subsurface interstitial O under the Ru(0001) surface, the most weakly bound atom of an adsorbed layer of 5.2 O atoms/nm² (3 per cell), with the others left on the surface, most stable site 2.15 to 4.3 Å deep | BEEF-vdW on rescaled rev-vdW-DF2 geometries (remark: the same calculation in rev-vdW-DF2 missed its lab check on pure metals) | energy relative to O on the surface: 3.71 eV
subsurface interstitial O under the Cu(111) surface, the most weakly bound atom of an adsorbed layer of 5.9 O atoms/nm² (3 per cell), with the others left on the surface, most stable site up to 2.15 Å deep | rev-vdW-DF2 (remark: this method missed its lab check on pure metals; a host atom moved far off its site) | energy relative to O on the surface: 0.86 eV
subsurface interstitial O under the Si-terminated tetragonal WSi2(112) surface, the most weakly bound atom of an adsorbed layer of 9.7 O atoms/nm² (8 per cell), with the others left on the surface, most stable site 2.15 to 4.3 Å deep | BEEF-vdW on rescaled rev-vdW-DF2 geometries (remark: the same calculation in rev-vdW-DF2 missed its lab check on pure metals; the layer reconstructs the surface, and other reconstructions may be lower) | energy relative to O on the surface: 4.52 eV
interstitial oxygen just below the aluminum-terminated (001) surface of θ-phase CuAl2, least tightly bound of 7 adsorbed O per cell (9.6 per nm²), incorporated at its most favorable site 2.15 to 5 Å into the slab, with the others kept on the surface | rev-vdW-DF2 (remark: this method missed its lab check on pure metals; the layer reconstructs the surface, and other reconstructions may be lower; a whole plane shifted sideways, so it may depend on the slab's size) | energy relative to O on the surface: 0.40 eV
subsurface O interstitial in NiSi(111) (Ni/Si termination), axes b < a < c, the most weakly bound atom of an adsorbed layer of 5.2 O atoms/nm² (4 per cell), with the others left on the surface, most stable site up to 2.15 Å deep | rev-vdW-DF2 (remark: this method missed its lab check on pure metals; the layer reconstructs the surface, and other reconstructions may be lower) | energy relative to O on the surface: 1.52 eV
subsurface interstitial O under the Si-terminated CoSi2(111) surface, the most weakly bound atom of an adsorbed layer of 10.1 O atoms/nm² (5 per cell), with the others left on the surface, most stable site up to 2.58 Å deep | rev-vdW-DF2 (remark: this method missed its lab check on pure metals; the thin clean slab is slightly more stable with its upper planes slid; the layer reconstructs the surface, and other reconstructions may be lower; metastable, as a structure with a displaced host atom lies over 1 eV lower; reference state: metastable, as a structure with a displaced host atom lies lower) | energy relative to O on the surface: 0.93 eV
subsurface interstitial O under the Si-terminated C54-TiSi2(111) surface, axes a < b < c, the most weakly bound atom of an adsorbed layer of 4.4 O atoms/nm² (3 per cell), with the others left on the surface, most stable site up to 2.15 Å deep | r²SCAN+rVV10 on rescaled rev-vdW-DF2 geometries (remark: the same calculation in rev-vdW-DF2 missed its lab check on pure metals; the clean surface is partly reconstructed; metastable, as a structure with a displaced host atom lies lower) | energy relative to O on the surface: 1.39 eV
subsurface O interstitial in IrAl(110) (Al/Ir termination), O coverage 9.8 atoms/nm² (5 per cell), most weakly bound atom at its most stable subsurface site within 2.15 Å of the surface, the rest staying adsorbed | BEEF-vdW on rescaled rev-vdW-DF2 geometries (remark: the same calculation in rev-vdW-DF2 missed its lab check on pure metals) | energy relative to O on the surface: 1.67 eV